First-principles data

La2O3 in P-3m1, A-type structure, in tension along [2-1-10], other stresses relaxed
functional: r2SCAN meta-GGA
remark: past the first instability in r2SCAN
distance between the La-O neighbours that the load stretches most (at 7.5% tensile strain): 2.894 Å
distance between the La-O neighbours that the load stretches most (at 10% tensile strain): 2.946 Å
distance between the La-O neighbours that the load stretches most (at 12.5% tensile strain): 2.996 Å
distance between the La-O neighbours that the load stretches most (at 15% tensile strain): 3.044 Å
distance between the La-O neighbours that the load stretches most (at 17.5% tensile strain): 3.089 Å
distance between the La-O neighbours that the load stretches most (at 20% tensile strain): 3.132 Å